First-principles data

cubic Sr3CaO4 (Pm-3m); HSE06; calculated smallest direct gap: 4.841 eV
rhombohedral GaAlN2 (R-3m); HSE06; calculated smallest direct gap: 3.975 eV
MgZn5S3Se3 (P3m1), on the lattice of CdZn5S3Se3; r2SCANh; calculated smallest direct gap: 2.600 eV
rhombohedral InAl4P3Bi2 (R3m), on the lattice of InAl4P3Sb2; HSE06; calculated smallest direct gap: 0.521 eV
tetragonal Al2PSb (P-4m2), -1% biaxial strain in the (110) plane; GLLB-SC; calculated smallest direct gap: 1.287 eV
beta-bismuth arsenate, -1% biaxial strain in the (110) plane; r2SCAN0; calculated smallest direct gap: 5.575 eV
orthorhombic lanthanum tantalate (LaTaO4) (Cmc2_1), -3% biaxial strain in the (100) plane; HSE06; calculated smallest direct gap: 4.733 eV; energy relative to the unstrained cell: 18.07 meV/atom; mean in-plane stress, positive in tension: -7.298 GPa
monoclinic ScIn2SbTe6 (Pm); HSE06; calculated smallest direct gap: 1.439 eV